{"compound": "(010)-oriented PtSTe surface", "space_group": "P2_1/m", "system": "13.6 Å film", "method": "vdW-DF2", "electronic density of states near the Fermi level (within about 0.2 eV) [states/eV per atom]": 0.368}
{"compound": "Sr-Mg-Ga compound SrMg4Ga2", "space_group": "Cmmm", "system": "(100) facet, 11.3 Å film", "method": "MS0", "electronic density of states near the Fermi level (within about 0.2 eV) [states/eV per atom]": 0.546}
{"compound": "Mg-Rh-Cu compound Mg4RhCu", "space_group": "I422", "system": "(100) facet, 12.6 Å film", "method": "r2SCAN", "electronic density of states near the Fermi level (within about 0.2 eV) [states/eV per atom]": 0.419}
{"compound": "Mn-Co-Al compound MnCo2Al", "system": "(110)-oriented film, about 10 Å thick, with Si for the outermost Al", "method": "PBEsol", "electronic density of states near the Fermi level (within about 0.2 eV) [states/eV per atom]": 0.686, "spin polarization P close to the Fermi level [%]": 26.30, "largest on-site spin moment [μ_B]": 3.320}
{"compound": "IrRhAl4", "space_group": "C2/m", "system": "(010) surface, 7.1 Å film", "method": "HSE06", "electronic density of states near the Fermi level (within about 0.2 eV) [states/eV per atom]": 0.308}
{"compound": "silicon monotelluride", "space_group": "R-3m", "system": "2D form, 3 layers", "method": "LDA", "electronic density of states near the Fermi level (within about 0.2 eV) [states/eV per atom]": 0.125}
{"compound": "(110)-oriented Heusler MnRu2Ga surface", "space_group": "Fm-3m", "system": "8.4 Å film", "method": "r2SCAN", "remark": "not the ground state; doubtful", "electronic density of states near the Fermi level (within about 0.2 eV) [states/eV per atom]": 0.738, "spin polarization P close to the Fermi level [%]": 34.13, "largest on-site spin moment [μ_B]": 3.893}
{"compound": "Hf3RhCo2Al3", "space_group": "P-62m", "system": "(10-10) surface, 5.9 Å film", "method": "r2SCAN", "remark": "doubtful", "electronic density of states near the Fermi level (within about 0.2 eV) [states/eV per atom]": 0.853}
{"compound": "VW2Si6", "space_group": "I4/mmm", "method": "HSE06", "electronic density of states near the Fermi level (within about 0.2 eV) [states/eV per atom]": 0.204}
{"compound": "Mg-Zr-Zn compound MgZrZn2", "space_group": "P4/mmm", "method": "OFR2", "electronic density of states near the Fermi level (within about 0.2 eV) [states/eV per atom]": 0.512, "avg. Fermi velocity vF [10⁵ m/s]": 5.192}
{"compound": "(010)-oriented Si3C2Ge surface", "space_group": "Cm", "system": "6.2 Å film", "method": "r2SCAN", "electronic density of states near the Fermi level (within about 0.2 eV) [states/eV per atom]": 0.270}
{"compound": "Mn-Ni compound MnNi2", "system": "(001)-oriented film, about 11 Å thick ({100} on the underlying cubic axes), with Co for the outermost Mn", "method": "PBEsol", "remark": "doubtful", "electronic density of states near the Fermi level (within about 0.2 eV) [states/eV per atom]": 1.212}
{"compound": "MoCr", "space_group": "Pm-3m", "system": "(110) surface, 8.4 Å film", "method": "HSE12s", "electronic density of states near the Fermi level (within about 0.2 eV) [states/eV per atom]": 0.660}
{"compound": "Y-Sc-Ir compound YScIr", "space_group": "Pnma", "system": "(001) facet, 8.6 Å film", "method": "vdW-DF-C09", "electronic density of states near the Fermi level (within about 0.2 eV) [states/eV per atom]": 0.915}
{"compound": "Nb-Pt compound Nb4Pt", "space_group": "C2/m", "system": "(100) facet, 13.2 Å film", "method": "SOGGA", "electronic density of states near the Fermi level (within about 0.2 eV) [states/eV per atom]": 1.069}
{"compound": "tin germanide SnGe3", "space_group": "Imm2", "method": "r2SCAN", "electronic density of states near the Fermi level (within about 0.2 eV) [states/eV per atom]": 0.031}
{"compound": "(010)-oriented MnSnSb2O8 surface", "space_group": "Cmmm", "system": "3.4 Å film", "method": "r2SCAN", "remark": "not the ground state", "electronic density of states near the Fermi level (within about 0.2 eV) [states/eV per atom]": 0.073, "spin polarization P close to the Fermi level [%]": -39.39, "largest on-site spin moment [μ_B]": 3.285}
{"compound": "Co2Ni2Cu", "space_group": "P-3m1", "method": "r2SCAN", "electronic density of states near the Fermi level (within about 0.2 eV) [states/eV per atom]": 0.692, "spin polarization P close to the Fermi level [%]": -58.28, "largest on-site spin moment [μ_B]": 1.846}
{"compound": "CoNi2Cu2", "space_group": "P-3m1", "system": "(0001) surface, 10.2 Å film", "method": "r2SCAN", "electronic density of states near the Fermi level (within about 0.2 eV) [states/eV per atom]": 0.760, "spin polarization P close to the Fermi level [%]": -58.20, "largest on-site spin moment [μ_B]": 1.981}
{"compound": "Sc-Pd-Ni-Ga compound ScPdNiGa", "space_group": "F-43m", "system": "(110) facet, 6.5 Å film", "method": "r2SCAN", "electronic density of states near the Fermi level (within about 0.2 eV) [states/eV per atom]": 0.606}
{"compound": "Y-Sc-Ag-Cu compound YScAgCu", "space_group": "P4mm", "system": "(110) facet, 11.9 Å film", "method": "vdW-DF-cx", "electronic density of states near the Fermi level (within about 0.2 eV) [states/eV per atom]": 0.793}
{"compound": "Zr-Pd-Ga compound Zr2PdGa", "space_group": "P4/mmm", "system": "(110) facet, 6.4 Å film", "method": "WC", "electronic density of states near the Fermi level (within about 0.2 eV) [states/eV per atom]": 0.910}
{"compound": "Ta-Nb compound Ta5Nb2", "space_group": "I4/mmm", "system": "(101) facet, 9.7 Å film", "method": "PBEsol", "electronic density of states near the Fermi level (within about 0.2 eV) [states/eV per atom]": 1.068}
{"compound": "Gd-Au-Sn compound Gd2Au2Sn", "space_group": "P4/mbm", "method": "WC", "electronic density of states near the Fermi level (within about 0.2 eV) [states/eV per atom]": 0.606, "spin polarization P close to the Fermi level [%]": -22.63, "largest on-site spin moment [μ_B]": 6.945}
{"compound": "(111)-oriented cubic titanium trialuminide surface", "system": "9.1 Å film", "method": "HSE06", "electronic density of states near the Fermi level (within about 0.2 eV) [states/eV per atom]": 0.267}
{"compound": "Ti-Ru-Pd compound Ti3RuPd4", "space_group": "P4/mmm", "system": "(110) facet, 4.5 Å film", "method": "HSE06", "electronic density of states near the Fermi level (within about 0.2 eV) [states/eV per atom]": 0.487}
{"compound": "potassium ruthenium lead oxide KRuPb2O6", "space_group": "P2_1/c", "system": "(010) facet, 6.3 Å film", "method": "PBEsol", "electronic density of states near the Fermi level (within about 0.2 eV) [states/eV per atom]": 0.259, "spin polarization P close to the Fermi level [%]": -5.29, "largest on-site spin moment [μ_B]": 0.444}
{"compound": "lanthanum tin antimonide La3SnSb2", "space_group": "Immm", "system": "(100) facet, 9.0 Å film", "method": "r2SCAN+SOC", "electronic density of states near the Fermi level (within about 0.2 eV) [states/eV per atom]": 0.417}
{"compound": "magnesium titanium nitride MgTi4N5", "space_group": "Immm", "method": "PBEsol", "electronic density of states near the Fermi level (within about 0.2 eV) [states/eV per atom]": 0.313, "G_Hill [GPa]": 199.8, "VRH-averaged elastic modulus E [GPa]": 480.5, "polycrystalline Poisson's ratio ν (Hill average)": 0.202, "longitudinal wave velocity of the polycrystalline aggregate [km/s]": 10.28, "transverse wave speed cT in a polycrystalline solid [km/s]": 6.278}
{"compound": "CuP4", "system": "(010) film, about 7 Å thick", "method": "PBEsol", "electronic density of states near the Fermi level (within about 0.2 eV) [states/eV per atom]": 0.328}
{"compound": "Ti2ZnSn", "space_group": "I4/mmm", "method": "HSE06", "electronic density of states near the Fermi level (within about 0.2 eV) [states/eV per atom]": 0.485, "avg. Fermi velocity vF [10⁵ m/s]": 5.051}
{"compound": "(100)-oriented ThCr2Si2-type TbFe2Ge2 surface", "system": "4.0 Å film", "method": "HSE06", "electronic density of states near the Fermi level (within about 0.2 eV) [states/eV per atom]": 0.307, "spin polarization P close to the Fermi level [%]": 81.20, "largest on-site spin moment [μ_B]": 5.907}